First-principles data

* SiNCl (Pca2_1, orthorhombic), (010) facet: r2SCAN+rVV10 ionization potential 7.70 eV
* HfTaAlC (P-6m2, hexagonal): Ziman's formula (on r2SCAN's electron-phonon coupling, with PBEsol's spin-orbit correction) rise of the phonon-limited resistivity with temperature at 300 K 0.395 % per K
* Mg3MnS4 (P-43m, cubic): r2SCAN magnetic moment 0.00 μB/atom
* MgPd2Si (Pnma, orthorhombic): r2SCAN+rVV10 bulk modulus 129 GPa